{"compound": "Mg2SnGeN4", "space_group": "Pmn21", "system": "In substituting for Sn, 1 in 4", "method": "WC", "remark": "doubtful: it includes the strain energy of another functional's geometry", "substitutional energy [eV]": 1.53}
{"compound": "Ti4MoRh11", "space_group": "#123", "system": "intermediate pair", "method": "PET-MAD-S 1.6 (machine-learned potential)", "pair interaction energy (negative = attractive) [eV]": 0.062}
{"compound": "KNiAu3C6N6", "space_group": "#149", "system": "N_C^×, 34-atom supercell, referenced to the pure elements", "method": "DFT (PBEsol)", "ΔE_f [eV]": 0.16}
{"compound": "Sc8AlInSe2S4", "space_group": "C2/m", "method": "DFT (PBEsol)", "electronic density of states near the Fermi level (within about 0.4 eV) [states/eV per atom]": 0.491, "G_Hill [GPa]": 45.20, "VRH-averaged elastic modulus E [GPa]": 116.0, "mixing enthalpy with respect to P2/m Sc4InSeS2 and P2/m Sc4AlSeS2 [meV per atom]": 2.069, "Poisson's ratio (Voigt–Reuss–Hill average)": 0.283, "longitudinal sound velocity v_l (polycrystalline) [km s⁻¹]": 5.893}
{"compound": "6R-tantalum(IV) sulfide", "space_group": "#160", "system": "Nb_Ta (site 2 of 2), dopant: Nb, 12.5%", "method": "r2SCAN+D3(BJ)", "remark": "doubtful: the cells may differ in a second way, such as a distortion that only some of them made, so their differences needn't come from the stated change", "electronic density of states near the Fermi level (within about 0.4 eV) [states/eV per atom]": 0.481}
{"compound": "HfZrS2Te2", "space_group": "#12", "system": "two-dimensional crystal, 1 monolayer", "method": "optB88-vdW", "remark": "doubtful: it includes the strain energy of another functional's geometry", "ΔH_f [eV atom⁻¹]": -1.26}
{"compound": "BeHgZn3Te5", "space_group": "Imm2", "method": "MACE-MPA-0 (machine-learned potential)", "G_Hill [GPa]": 20.68, "VRH-averaged elastic modulus E [GPa]": 54.18, "Poisson's ratio (Voigt–Reuss–Hill average)": 0.310, "longitudinal sound velocity v_l (polycrystalline) [km s⁻¹]": 3.582, "transverse sound velocity v_t of the polycrystalline aggregate [km s⁻¹]": 1.879, "Debye characteristic temperature from elastic data [K]": 202.3}
{"compound": "In3TiSn2O6", "space_group": "#12", "method": "MACE-MPA-0 (machine-learned potential)", "G_Hill [GPa]": 39.15, "VRH-averaged elastic modulus E [GPa]": 103.4, "maximum zone-centre phonon frequency ω_max of the modelled cell [cm^-1]": 512.2, "mixing enthalpy with respect to R-3m InSnO2 and R-3m InTiO2 [meV per atom]": -31.68, "Poisson's ratio (Voigt–Reuss–Hill average)": 0.320, "longitudinal sound velocity v_l (polycrystalline) [km s⁻¹]": 4.872}
{"compound": "BaCuBSe3", "space_group": "#12", "system": "(100) slab, film thickness 15.4 Å", "method": "r2SCAN meta-GGA", "surface formation energy [J m-2]": 0.36}
{"compound": "TaNb7As2P6", "space_group": "#8", "system": "V_As^× (next to 6 Nb), 32-atom supercell, referenced to the pure elements", "method": "MACE-MPA-0 (machine-learned potential)", "ΔE_f [eV]": 2.83}
{"compound": "Pd3Au4Cu", "space_group": "#12", "system": "V_Pd^× (next to 8 Au and 4 Pd), 32-atom supercell", "method": "r2SCAN meta-GGA", "avg. 1NN radial relaxation around the defect (+ outward, − inward) [Å]": -0.035, "maximum change in position of a host atom [Å]": 0.056}
{"compound": "Mg2In3", "space_group": "#166", "system": "(10-11) slab, film thickness 11.5 Å", "method": "EV93", "electronic density of states near the Fermi level (within about 0.2 eV) [states/eV per atom]": 0.428}